Calculated properties

Calculations on MnRh3H4 (Pm-3m, No. 221) with r²SCAN yield a L* value of 80, an a* of 0.00, a CIELAB yellow-blue coordinate b* of 0.00 and a metric chroma C*ab of 0.00.

With r²SCAN, we obtain for TiRhCuZn (F-43m, No. 216) a L* value of 77, an a* of 2, a CIELAB yellow-blue coordinate b* of 2 and a metric chroma C*ab of 3.

Calculations on Rb4Pa3Si4O17 (C2/m) with r²SCAN yield a first-neighbor distance r(Si–O) of 1.62 angstrom, a first-neighbor distance r(Pa–O) of 2.12 angstrom and a first-neighbor distance r(Rb–O) of 3.02 angstrom.

Calculations on HfTiRuIr (F-43m) with r²SCAN yield a C11 of 231 GPa, a C12 of 208 GPa and a C44 of 79.1 GPa.

Calculations on FeTiF6 (Immm) with r²SCAN+U yield an effective hole mass along the crystallographic c axis of 9.1 m0, a m*h,a of 19 m0 and a hole mass along the b-axis of 21 m0.

With r²SCAN+U+rVV10, we obtain for C6H8FeKN3O10 (P2/c, No. 13) an in-plane me* of 4.2 m0, a density of states effective mass for electrons of 3.2 m0, a CB effective density of states at 300 K of 1.4e+20 cm⁻³, a splitting between the lowest CB and the next like-spin CB of 0.10 eV, a DOS effective mass m*_DOS (holes) of 18 m0 and an effective density of states for holes at T = 300 K of 2e+21 cm⁻³.

With r²SCAN, we obtain for τ-boride U2Co21B6 a spectral reflectance R(λ) at 450 nm of 54 %, a spectral reflectance R(λ) at 550 nm of 57 %, a spectral reflectance R(λ) at 633 nm of 61 % and a spectral reflectance R(λ) at 650 nm of 61 %.

Calculations on C6H4Cu2N2S2 (Ama2) with r²SCAN+rVV10 yield a VB1–VB2 splitting of 0.48 eV.

Calculations on Y3CSe (C2/c, No. 15) with r²SCAN yield a plasma frequency of 1.58 eV, a √⟨v_F²⟩ of 2.44 ×10⁵ m/s, a bulk resistivity × electron mean free path of 51.3 ×10⁻¹⁶ Ω m², a smallest principal plasma frequency of 1.14 eV, a largest principal value of ωp of 2.06 eV and a product of resistivity and electron mean free path along the most favourable axis of 31.6 ×10⁻¹⁶ Ω m².

Calculations on Rb2BeO2 (C2/m, No. 12) with r²SCAN (remark: elastically unstable) yield a C44 of 0.6 GPa, a C55 of 10.0 GPa, a C66 of 2.5 GPa, a C15 of -6.6 GPa, a C25 of -0.2 GPa and a C35 of -4.1 GPa.

With r²SCAN, we obtain for CaPd9Sb2 (P4/mmm, No. 123) a real part of the relative permittivity at 633 nm of -4.9 and an imaginary relative permittivity (2nk) at 633 nm of 26.

With r²SCAN, we obtain for TaVRu2Sb2 (Pm, No. 6) a theoretical bandgap energy of 0.48 eV.

With r²SCAN with spin–orbit coupling, we obtain for MgGa2HfO6 (R3, No. 146) a SOC-induced valence-band spin splitting of 42 meV and a conduction-electron spin splitting of 0.00 meV.

Calculations on Pb2OsO5 (Immm) with r²SCAN yield a N_6s(EF) of Pb in states/(eV·Pb atom) of 0.065, a N_6p(EF) of Pb in states/(eV·Pb atom) of 0.11, a N_5d(EF) of Os in states/(eV·Os atom) of 1.33 and a N_2p(EF) of O in states/(eV·O atom) of 0.26.

Calculations on ScGa6 (P4/nbm, No. 125) with r²SCAN yield an absorption cross section per unit volume of a small sphere in water from 400 to 700 nm of 7.6 μm²/μm³ and an absorption cross section per unit volume of a small sphere in water from 700 to 1350 nm of 2.5 μm²/μm³.

With r²SCAN, we obtain for Y6Pd2Si (P-62m, No. 189) an yttrium 4d occupation number per atom of 2.0, a barycentre of the filled part of the Y 4d band referenced to the Fermi energy of -1.58 eV, a palladium 4d occupation number per atom of 9.3, a barycentre of the filled part of the Pd 4d band referenced to the Fermi energy of -3.23 eV, a silicon 3p occupation number per atom of 3.2 and a barycentre of the filled part of the Si 3p band referenced to the Fermi energy of -2.30 eV.